Calculated properties

ZnRh$_{2}$SnO$_{6}$ (space group No. 8)
functional: r2SCAN+rVV10
volumetric mass density: 7.15 g cm⁻³
decomposition energy (negative if stable): 48 meV atom⁻¹
cohesive energy (E$_{coh}$): 4.75 eV atom⁻¹

DyMn$_{4}$Si$_{2}$ (space group No. 136)
functional: DFT (r2SCAN)
volumetric mass density: 6.53 g cm⁻³
decomposition energy (negative if stable): -29 meV atom⁻¹
DOS at E$_{F}$: 0.49 per eV per atom

Ba4Mo2TcO12 (space group R-3m)
functional: r2SCAN+U
volumetric mass density: 5.83 g cm⁻³
decomposition energy (negative if stable): 94 meV atom⁻¹

SrY$_{3}$HfN$_{5}$ (space group No. 11)
functional: r2SCAN+rVV10
volumetric mass density: 6.95 g cm⁻³
decomposition energy (negative if stable): 11 meV atom⁻¹
cohesive energy (E$_{coh}$): 6.45 eV atom⁻¹

InVO$_{3}$ (space group No. 2)
functional: r2SCAN+U
volumetric mass density: 6.19 g cm⁻³
decomposition energy (negative if stable): 47 meV atom⁻¹

Fe3Ga2 (space group R-3m)
functional: DFT (r2SCAN)
volumetric mass density: 7.44 g cm⁻³
decomposition energy (negative if stable): 64 meV atom⁻¹
cohesive energy (E$_{coh}$): 3.99 eV atom⁻¹
DOS at E$_{F}$: 0.48 per eV per atom

CsAgCuF$_{6}$ (space group No. 15)
functional: r2SCAN+rVV10
volumetric mass density: 4.87 g cm⁻³
decomposition energy (negative if stable): 5 meV atom⁻¹
cohesive energy (E$_{coh}$): 3.45 eV atom⁻¹

LiFe$_{5}$O$_{4}$F$_{8}$ (space group No. 65)
functional: r2SCAN+U
volumetric mass density: 4.28 g cm⁻³
decomposition energy (negative if stable): 15 meV atom⁻¹

FeAuSe$_{2}$ (space group No. 72)
functional: r2SCAN+rVV10
volumetric mass density: 7.54 g cm⁻³
cohesive energy (E$_{coh}$): 3.77 eV atom⁻¹
DOS at E$_{F}$: 0.054 per eV per atom

Zr$_{3}$Os$_{3}$Si$_{2}$B (space group No. 189)
functional: DFT (r2SCAN)
volumetric mass density: 11.19 g cm⁻³
cohesive energy (E$_{coh}$): 7.15 eV atom⁻¹
DOS at E$_{F}$: 0.38 per eV per atom

Ba$_{2}$Sc$_{2}$Se$_{5}$ (space group No. 12)
functional: DFT (r2SCAN)
volumetric mass density: 4.87 g cm⁻³
decomposition energy (negative if stable): 78 meV atom⁻¹
cohesive energy (E$_{coh}$): 4.86 eV atom⁻¹

Ba3 Fe2 Ge1 O5 P1 Sc2 (space group I4mm)
functional: DFT (r2SCAN)
volumetric mass density: 5.45 g cm⁻³
decomposition energy (negative if stable): 23 meV atom⁻¹
cohesive energy (E$_{coh}$): 5.62 eV atom⁻¹
DOS at E$_{F}$: 0.14 per eV per atom

CrRuO4 (space group I4_1md, No. 109)
functional: r2SCAN+U
volumetric mass density: 5.86 g cm⁻³
decomposition energy (negative if stable): -1 meV atom⁻¹
DOS at E$_{F}$: 0.07 per eV per atom

Ca7B2 (space group Fmm2)
functional: DFT (r2SCAN)
volumetric mass density: 1.63 g cm⁻³
decomposition energy (negative if stable): 35 meV atom⁻¹
cohesive energy (E$_{coh}$): 3.09 eV atom⁻¹
DOS at E$_{F}$: 0.57 per eV per atom

Ni2SiO4 (space group Pnma)
functional: DFT (r2SCAN)
volumetric mass density: 4.95 g cm⁻³
decomposition energy (negative if stable): 6 meV atom⁻¹
cohesive energy (E$_{coh}$): 5.58 eV atom⁻¹
lab value: density 4.917 g/cm³ (olivine, 298 K, X-ray diffraction)

SrZnSnSe$_{4}$ (space group No. 58)
functional: DFT (r2SCAN)
volumetric mass density: 4.90 g cm⁻³
cohesive energy (E$_{coh}$): 3.48 eV atom⁻¹
lab value: SrZnSnSe4 (orthorhombic): density 5.009 g/cm³ (X-ray density)

K$_{4}$Si$_{2}$(OH)F$_{11}$ (space group No. 19)
functional: DFT (r2SCAN)
volumetric mass density: 2.77 g cm⁻³
decomposition energy (negative if stable): 11 meV atom⁻¹
cohesive energy (E$_{coh}$): 4.63 eV atom⁻¹

ScAlP (space group Cmme)
functional: r2SCAN+rVV10
volumetric mass density: 3.20 g cm⁻³
decomposition energy (negative if stable): 40 meV atom⁻¹
cohesive energy (E$_{coh}$): 4.93 eV atom⁻¹
DOS at E$_{F}$: 0.21 per eV per atom

Cu2Se3 (space group Pmn21)
functional: r2SCAN+rVV10
volumetric mass density: 6.25 g cm⁻³
decomposition energy (negative if stable): 28 meV atom⁻¹
cohesive energy (E$_{coh}$): 3.41 eV atom⁻¹
DOS at E$_{F}$: 0.58 per eV per atom

ScMoSbO$_{6}$ (space group No. 15)
functional: r2SCAN+rVV10
volumetric mass density: 5.22 g cm⁻³
decomposition energy (negative if stable): 40 meV atom⁻¹
cohesive energy (E$_{coh}$): 5.77 eV atom⁻¹

TaNbOs$_{6}$ (space group No. 187)
functional: DFT (r2SCAN)
volumetric mass density: 19.72 g cm⁻³
decomposition energy (negative if stable): 71 meV atom⁻¹
cohesive energy (E$_{coh}$): 7.92 eV atom⁻¹
DOS at E$_{F}$: 1.21 per eV per atom

SrGa$_{2}$Si$_{4}$ (space group No. 36), NM calculation
functional: DFT (r2SCAN)
volumetric mass density: 3.89 g cm⁻³
cohesive energy (E$_{coh}$): 3.97 eV atom⁻¹
DOS at E$_{F}$: 0.03 per eV per atom

LaBiOSeS (space group No. 129)
functional: vdW-DF3-opt2
volumetric mass density: 6.61 g cm⁻³
decomposition energy (negative if stable): 13 meV atom⁻¹

NiFe2O4 (space group I212121)
functional: r2SCAN+U
volumetric mass density: 5.30 g cm⁻³
decomposition energy (negative if stable): 20 meV atom⁻¹
lab value: NiFe2O4 (Fd-3m): density 5.38 g/cm³ (theoretical (fully dense) density)